First-principles data

6H-perovskite Ba3ZrIr2O9 | r2SCAN | ρλ product along the least favorable axis: 789 ×10⁻¹⁶ Ω m²
α-(UO2)2(C2O4)(OH)2·2H2O | r²SCAN+rVV10 shifted to the HSE06 gap | energy at which direct absorption first reaches 1 per micrometre: 4.45 eV | calculated E_onset − E_g: 0.20 eV | energy at which direct absorption first reaches 10 per micrometre: 4.59 eV | optical absorption coefficient for vertical transitions at a wavelength of 589 nm: 0.00 per μm | η_max of an ideal 0.5 μm thick solar cell (direct transitions only): 0.0 %
GeIrSe4 (C2/m, monoclinic) | r²SCAN+rVV10 | real part of the dielectric constant at a wavelength of 633 nm: 13 | dielectric loss factor ε″ at 633 nm wavelength: 7.2
Ta2Mo9 (C2/m, monoclinic) | r2SCAN | tantalum 5d density of states at the Fermi energy per eV per tantalum atom: 0.33 | molybdenum 4d density of states at the Fermi energy per eV per molybdenum atom: 0.41
Ca2GeI6 (P-31m, trigonal) | HSE06 | calculated bandgap: 3.75 eV
V3Fe3C (Fd-3m, cubic) | r2SCAN | plasma frequency: 2.19 eV | root-mean-square Fermi velocity: 1.70 ×10⁵ m/s | ρλ: 18.9 ×10⁻¹⁶ Ω m² | spin polarization P of the electric current: 3 %
FeCo2Ni (Cmme, orthorhombic) | r2SCAN | real part of the dielectric constant at a wavelength of 633 nm: -8.4 | dielectric loss factor ε″ at 633 nm wavelength: 25
LuCmSe3 (Cmcm, orthorhombic) | r²SCAN+rVV10 | EFG V_zz (Lu): -7.03 ×10²¹ V/m² | Lu-site field-gradient asymmetry parameter: 0.16 | magnitude of the Lu quadrupole coupling constant: 593 MHz | max. NQR freq. (Lu): 127 MHz
KCuHfF7 (Cmcm, orthorhombic) | HSE06 | calculated direct gap E_g^dir: 5.02 eV | calculated SOC-corrected band gap: 5.01 eV
Tl2Zn3RhF12 (C2/m) | r2SCAN | energy above the ground-state hull: 51 meV per atom | cohesion energy: 3.58 eV per atom | ρ: 5.40 g/cm3 | formation energy with SOC: -2.193 eV per atom
Sr2Pt3GaGe4 (P-4m2, tetragonal) | r2SCAN | germanium 4s occupation number per atom: 1.5 | Ge 4s-band center vs. E_F (occupied states): -8.91 eV | germanium 4p occupation number per atom: 3.0 | Ge 4p-band center vs. E_F (occupied states): -3.53 eV
CuVP2S6 (P1, triclinic) | r²SCAN+rVV10 | hole mass m_h at 11 degrees from [110]: 1.8 m_0 | effective mass of holes at 16° to the ab-plane normal: 3.1 m_0 | hole mass m_h at 15 degrees from [1−10]: 4.4 m_0
Ba3SrMg2Te2O12 (R3m) | r2SCAN | cell volume per atom: 13.2 Å3/atom
C7H10OS4Si (P-1, triclinic) | r²SCAN+rVV10 | hydrogen 1s occupation number per atom: 0.6 | hydrogen 1s band centre (filled states only, valence band top at zero): -5.02 eV | silicon 3p occupation number per atom: 1.6 | silicon 3p band centre (filled states only, valence band top at zero): -3.43 eV | carbon 2p occupation number per atom: 3.1 | carbon 2p band centre (filled states only, valence band top at zero): -4.79 eV
Sr2PdH4 (Pnma, orthorhombic) | r2SCAN | Pugh's ratio B/G: 1.66 | longitudinal wave velocity: 4.34 km/s | shear-wave speed c_s: 2.51 km/s | v_m: 2.79 km/s | Debye temperature: 340 K | minimum phonon thermal conductivity: 0.88 W/m·K
CaLaNpO6 (P-31c, trigonal) | r2SCAN | ΔE_f: -3.16 eV per atom